Computed values

HSE06-D3(BJ)//r2SCAN+rVV10 predicts that the reaction C2H6ClSi* + H2 → C2H7ClSi + H* at a full inhibitor layer of dichlorodimethylsilane (bound by SiMe2Cl2 + H* → SiC2H6Cl* + HCl; 2.8 per nm²) on amorphous SiO2 with 4.1 OH per nm² (1.45 nm² cell) (remark: r2SCAN+rVV10 missed its lab check on layers' densities and losses; one patch of a glass that a learned potential made; the slab has a lower form) has an activation barrier (from the adsorbed state) of 2.55 eV, a transition-state energy (relative to the separated reactants) of 2.46 eV, a reaction energy (from the separated reactants to the adsorbed products) of 0.89 eV, a reaction energy (from the separated reactants to the separated products) of 1.34 eV and a desorption energy of the gaseous product of 0.45 eV.
r2SCAN+rVV10 predicts that the reaction C4H10O3P* + H2O → BuPO3H2 + OH* at a full inhibitor layer of butylphosphonic acid (bound by BuPO3H2 + OH* → PC4H10O3* + H2O; 5.4 per nm²) on amorphous Al2O3 with 7.2 OH per nm² (1.11 nm² cell) (remark: this method missed its lab check on layers' densities and losses; one patch of a glass that a learned potential made; the reference surface relaxed to a lower form; the slab has a lower form) has an activation barrier (from the adsorbed state) of 0.98 eV and a transition-state energy (relative to the separated reactants) of 0.54 eV.
optB88-vdW//r2SCAN+rVV10 predicts that the reaction [C6H5O]* + MoCl5 → Cl* + [C6H5O]MoCl4 at a full inhibitor layer of phenol (bound by phenol → C6H5O* + ½ H2; 5.6 per nm²) on bare TiN(100) (1.78 nm² cell) (remark: not checked against measurements; from a constrained structure, not a true saddle; its electronic state is in doubt; the adsorbed precursor is ionized, so this holds only at about one per cell) has an activation barrier (from the adsorbed state) of 6.40 eV.
r2SCAN+rVV10 gives the reaction MoO2(acac)2 → C10H13MoO6* + H* (by C-H scission, with the H going to the surface's N; MoO2(acac)2 = bis(acetylacetonato)dioxomolybdenum) on clean c-TaN(100), distorted (1.54 nm² supercell) (remark: this method missed its lab check on barriers; a structure isn't fully relaxed; crowded by its periodic images; other bonds change too; the adsorbed molecule has a nearly broken bond; the ideal slab's distortion is peculiar to this cell) an activation barrier (from the adsorbed state) of 0.87 eV.
HSE06-D3(BJ)//r2SCAN+rVV10 gives the reaction MoO2Br* + H2 → MoHO2* + HBr on amorphous HfO2 with 6.7 OH per nm², carrying the product of O-H* + MoO2Br2 → O-MoO2Br* + HBr (1.19 nm² cell) (remark: not checked against measurements; one patch of a glass that a learned potential made) an activation barrier (from the adsorbed state) of 1.22 eV, a transition-state energy (relative to the separated reactants) of 1.07 eV, a reaction energy (from the separated reactants to the adsorbed products) of 0.98 eV, a reaction energy (from the separated reactants to the separated products) of 1.40 eV and a desorption energy of the gaseous product of 0.42 eV.
rev-vdW-DF2//r2SCAN+rVV10 gives the reaction MoO2Cl2 → MoO2Cl2 (which only trades Cl with the surface, and is left with no bond to it) on Cu(100), with half a layer of Cl in fourfold hollows (c(2×2)) (1.01 nm² cell) (remark: r2SCAN+rVV10 missed its lab check on barriers; a higher saddle may lie on the way; the saddle may be that of another motion) an activation barrier (from the adsorbed state) of 0.68 eV and a transition-state energy (relative to the separated reactants) of 0.34 eV.
optB88-vdW//r2SCAN+rVV10 gives the reaction N-H* + Hf(MeCp)2Me(OMe) → N-Hf(MeCp)2(OMe)* + CH4 (Hf(MeCp)2Me(OMe) = methoxo(methyl)bis(methylcyclopentadienyl)hafnium) on Si(100)-(2×1), with one NH2 and one H on each dimer, and every NH2 on the same side of the row (1.18 nm² cell) (remark: r2SCAN+rVV10 missed its lab check on barriers; crowded by its periodic images) an activation barrier (from the adsorbed state) of 1.12 eV.
rev-vdW-DF2//r2SCAN+rVV10 gives the reaction MoOCl3* + H2 → MoHOCl2* + HCl on amorphous WO3 with 4.1 OH per nm² (a model of tungsten's native oxide), carrying the product of O-H* + MoOCl4 → O-MoOCl3* + HCl (1.46 nm² cell) (remark: not checked against measurements; one patch of a glass that a learned potential made; the precursor's own reaction is doubtful; the reference surface relaxed to a lower form) an activation barrier (from the adsorbed state) of 1.39 eV, a transition-state energy (relative to the separated reactants) of 1.28 eV, a reaction energy (from the separated reactants to the adsorbed products) of 0.83 eV, a reaction energy (from the separated reactants to the separated products) of 1.13 eV and a desorption energy of the gaseous product of 0.30 eV.
rev-vdW-DF2//r2SCAN+rVV10 predicts that the reaction [C4H9S]* + Mo(C6H6)2 → [C4H9S]Mo(C6H6)* + C6H6 at a full inhibitor layer of butanethiol (bound by BuSH → C4H9S* + ½ H2; 6.1 per nm²) on bare W(110) slab (1.48 nm² supercell) (remark: not checked against measurements; from a constrained structure, not a true saddle) has an activation barrier (from the adsorbed state) of 9.56 eV.
rev-vdW-DF2//r2SCAN+rVV10 predicts that the reaction Ru(EtCp)2 → C14H17Ru* + H* (by C-H scission; Ru(EtCp)2 = bis(ethylcyclopentadienyl)ruthenium) at a full inhibitor layer of (dimethylamino)trimethylsilane (bound by SiMe3(NMe2) → SiC5H14N* + ½ H2; 2.0 per nm²) on bare Rh(111) slab (0.99 nm² supercell) (remark: not checked against measurements; crowded by its periodic images; its electronic state is in doubt; r2SCAN+rVV10's magnetism here may be an artefact) has an activation barrier (from the adsorbed state) of 1.06 eV.
r2SCAN+rVV10 gives the reaction C2H3O2* + H2 → AcOH + H* at a full inhibitor layer of acetic acid (bound by AcOH + OH* → C2H3O2* + H2O; 4.1 per nm²) on amorphous MoO₃ with 4.1 OH/nm² (model of the native oxide on Mo) (1.46 nm² supercell) (remark: this method missed its lab check on layers' densities and losses; from a constrained structure, not a true saddle; one patch of a glass that a learned potential made; the reference surface relaxed to a lower form) an activation barrier (from the adsorbed state) of 1.27 eV and a transition-state energy (relative to the separated reactants) of 1.20 eV.
r2SCAN+rVV10 predicts that the reaction [C2H4S2]H* + Ru(EtCp)2 → [C2H4S2]Ru(EtCp)* + EtCpH (Ru(EtCp)2 = bis(ethylcyclopentadienyl)ruthenium) at a full inhibitor layer of 1,2-ethanedithiol (bound by ethanedithiol + NH2* → C2H5S2* + NH3; 3.4 per nm²) on amorphous Si₃N₄ with 4.3 NH₂ and 4.3 NH per 100 Å² of surface (1.16 nm² supercell) (remark: not checked against measurements; crowded by its periodic images; its edge-sharing tetrahedra may be unusually reactive; one patch of a glass that a learned potential made; the reference layer relaxed to a lower form; the slab has a lower form) has an activation barrier (from the adsorbed state) of 1.69 eV.
r2SCAN+rVV10 gives the reaction RuCp2 → C10H9Ru* + H* (by C-H scission, on the surface's metal atoms; RuCp2 = bis(cyclopentadienyl)ruthenium) on Mo(110), with half a layer of O in threefold hollows (2×1) (1.12 nm² cell) (remark: this method missed its lab check on barriers) an activation barrier (from the adsorbed state) of 0.78 eV and a transition-state energy (relative to the separated reactants) of -0.06 eV.
ωB97M-V//r2SCAN+rVV10 predicts that the reaction Mo(CO)6 → Mo(CO)5* + CO on Si0.5Ge0.5(100), with OH on each dimer's Si and H on its Ge, on alternate sides of the row (1.22 nm² cell) (remark: r2SCAN+rVV10 missed its lab check on barriers; one random arrangement of the alloy) has an activation barrier (from the adsorbed state) of 1.34 eV and a transition-state energy (relative to the separated reactants) of 0.66 eV.
r2SCAN+rVV10 predicts that the reaction Si-H* + Hf(OtBu)4 → Si-Hf(OtBu)3* + tBuOH (Hf(OtBu)4 = tetrakis(tert-butoxo)hafnium) on 4H-SiC(0001):H (one Si–H bond per topmost Si) (1.56 nm² supercell) (remark: this method missed its lab check on barriers; from a constrained structure, not a true saddle; on the hexagonally stacked one of this polytype's two terraces) has an activation barrier (from the adsorbed state) of 2.23 eV and a transition-state energy (relative to the separated reactants) of 1.55 eV.
RPBE//r2SCAN+rVV10 predicts that the reaction Hf(OtBu)4 → Hf(OtBu)3* + OtBu* (Hf(OtBu)4 = tetrakis(tert-butoxo)hafnium) on bare (110) face of NiAl (0.92 nm² supercell) (remark: r2SCAN+rVV10 missed its lab check on barriers; crowded by its periodic images; the saddle may be that of another motion) has an activation barrier (from the adsorbed state) of 1.16 eV and a transition-state energy (relative to the separated reactants) of 3.70 eV.
rev-vdW-DF2//r2SCAN+rVV10 predicts that the reaction C4H12NOSi* + H2 → C4H13NOSi + H* at a full inhibitor layer of bis(dimethylamino)dimethylsilane (bound by SiMe2(NMe2)2 + H* → SiC4H12N* + C2H7N; 2.8 per nm²) on OH-terminated wz-CoO(0001), 5.7 bridge-bonded OH per nm², a model for cobalt's native oxide (1.40 nm² supercell) (remark: r2SCAN+rVV10 missed its lab check on layers' densities and losses; this method nearly closes the oxide's gap) has an activation barrier (from the adsorbed state) of 0.60 eV, a transition-state energy (relative to the separated reactants) of 0.54 eV, a reaction energy (from the separated reactants to the adsorbed products) of 0.44 eV, a reaction energy (from the separated reactants to the separated products) of 0.94 eV and a desorption energy of the gaseous product of 0.50 eV.
optB88-vdW//r2SCAN+rVV10 predicts that the reaction [C6H17N2Si]* + Ru(EtCp)2 → EtCp* + [C6H17N2Si]Ru(EtCp)* (Ru(EtCp)2 = bis(ethylcyclopentadienyl)ruthenium) at a full inhibitor layer of bis(dimethylamino)dimethylsilane (bound by SiMe2(NMe2)2 → SiC6H17N2* + ½ H2; 0.7 per nm²) on bare Co(0001) slab (1.47 nm² supercell) (remark: not checked against measurements; from a constrained structure, not a true saddle) has an activation barrier (from the adsorbed state) of 2.40 eV.
HSE06-D3(BJ)//r2SCAN+rVV10 predicts that the reaction Co(CO)2(C5H4)* + H2 → Co(CO)(C5H4)(H2)* + CO (with the co-reactant's H-H bond parted) on Cu2O(100) with 5.6 bridging OH per nm² (a model of copper's native oxide), carrying the product of CoCp(CO)2 → C7H4CoO2* + H* (by C-H scission) (1.43 nm² cell) (remark: not checked against measurements; a higher saddle may lie on the way; a spin crossing wasn't calculated; an approximate top, which may be no true saddle; its electronic state is in doubt; the precursor's own reaction is doubtful) has an activation barrier (from the adsorbed state) of 1.67 eV and a transition-state energy (relative to the separated reactants) of 1.54 eV.